RuNbP (space group #62) by r²SCAN -> shortest Ru–P bond length 2.35 Å, shortest Nb–P bond length 2.63 Å
Co3S4 (space group Fd-3m), (111) surface, ending in half a plane of Co over S by r²SCAN -> average surface stress (f_xx + f_yy)/2 (positive in tension) -1.5 N/m